First-principles data

Ga₅Al₃Te₃Se₅ (space group P3m1), at 0.5 GPa by GLLB-SC -> hole mass (harmonic mean over directions) 0.299 m_e
ScSbTe₃ (space group Cmc2₁) by LDA (remark: doubtful) -> hole mass (harmonic mean over directions) 0.284 m_e
LaScRh₂Te₂ (space group P4̄m2) by SCAN+rVV10 -> hole mass (harmonic mean over directions) 0.179 m_e
C₅H₃I₂N (space group Fmm2) by PBEsol+D3(BJ) -> hole mass (harmonic mean over directions) 0.833 m_e
Cu₂AlGaSSe₃ (space group P1) by WC -> hole mass (harmonic mean over directions) 0.291 m_e
defect chalcopyrite mercury gallium selenide, +3% uniaxial strain along [001], other dimensions held by LDA -> hole mass (harmonic mean over directions) 0.225 m_e
Zn₂SeTe (space group Cm) by PBEsol -> hole mass (harmonic mean over directions) 0.206 m_e, shear modulus (Hill average) 25.24 GPa, Young's modulus (Hill average) 65.80 GPa, highest zone-centre vibration of the computed cell 216.4 cm⁻¹, Poisson's ratio (Hill average) 0.304, longitudinal speed of sound in a polycrystal 4.007 km/s
Al₂Ge₂O₇ (space group C2/c) by PBEsol (remark: doubtful) -> hole mass (harmonic mean over directions) 4.570 m_e
CsMg₄Bi₃ (space group P4/mmm) by r2SCAN -> hole mass (harmonic mean over directions) 0.737 m_e
BiInF₆ (space group R3̄) by r2SCAN -> hole mass (harmonic mean over directions) 1.660 m_e, shear modulus (Hill average) 13.82 GPa, Young's modulus (Hill average) 32.10 GPa, elastic constant C11 26.08 GPa, elastic constant C12 -0.58 GPa
TlSnSbBr₆ (space group P312) by PBEsol -> hole mass (harmonic mean over directions) 0.528 m_e
ScMnCl5 (space group C2/c) by HSE06 -> hole mass (harmonic mean over directions) 2.113 m_e, largest spin moment on one atom 4.511 μB
C₄H₁₀N₄O₂ (space group P1̄) by rVV10 (remark: doubtful: the cell isn't fully relaxed) -> hole mass (harmonic mean over directions) 5.967 m_e
Cd₂Zn₃Se₅ (space group I4̄m2), +3.6% biaxial strain in the (001) plane, other dimensions held by PBEsol -> hole mass (harmonic mean over directions) 0.165 m_e, energy relative to the unstrained cell 22.95 meV/atom, mean in-plane stress, positive in tension 3.854 GPa
Cs₂N₃Br (space group P4/mbm) by TASK (remark: doubtful) -> hole mass (harmonic mean over directions) 3.921 m_e
Na₃Ba₃As₂Bi (space group P6̄2m), at 3 GPa by SCAN -> hole mass (harmonic mean over directions) 0.277 m_e